Crystal  Space group  Case  Functional  Result
orthorhombic ordered Zr0.5Ti0.5O2(100) surface  Pmn21  3.9 Å thin film  PBEsol  CBM depth below vacuum 3.4 eV
SnSSe  -  sheet  PBEsol  calculated largest energy gap near the Fermi level 0.900 eV; calculated E_LUMO − E_HOMO 0.900 eV
monoclinic TiSnSe4  P2/m  sheet, 4-layer-thick film  LDA  electronic DOS g(EF) 0.297 states/eV per atom
Ag3In2BiO6  C2/m  Al substituting for In, 1 in 6  PBEsol  lattice parameter along the a axis 5.793 Å; length of lattice vector b 10.04 Å; c-axis length 6.567 Å; mean distance between the dopant and its 6 nearest neighbours 1.964 Å; per-atom volume change ΔV/V0 -3.124 %
trigonal HfZr2N3(10-10) surface  P-3m1  8.3 Å thin film  PBEsol  surface energy 2.8 J m⁻²
Ni3Al4  C2/m  (001) surface, 4.5 Å film  PBEsol  surface energy 1.6 J m⁻²
tetragonal BaPtSi3  I4mm  Sr on the Ba site, 1-in-5 replacement  PET-MAD-S 1.6 (machine-learned potential)  ΔE_sub -0.1 eV
diindium pentatelluride  -  sheet  AM05  ionization potential (IP) 4.9 eV
triclinic ordered In0.75Ga0.25P  P1  Zn on the In site (site 3 of 3), 1-in-12 replacement  r2SCAN  lattice parameter along the a axis 4.053 Å; length of lattice vector b 7.045 Å; c-axis length 7.080 Å; mean distance between the dopant and its 4 nearest neighbours 2.373 Å; per-atom volume change ΔV/V0 -1.750 %
SnSi5  P3m1  (11-20) surface, 5.9 Å film, hydrogen-capped  HSEsol  ionization potential (IP) 5.3 eV
monoclinic CoCu(100) surface  C2/m  8.2 Å thin film  PBE  electronic DOS in a window of about ±0.2 eV centered on the Fermi energy 0.880 states/eV per atom; spin polarization near EF -61.49 %; maximum local spin moment 1.721 μB
Cu2AgSn  Fm-3m  -  r²SCAN+rVV10  electronic DOS in a window of about ±0.4 eV centered on the Fermi energy 0.205 states/eV per atom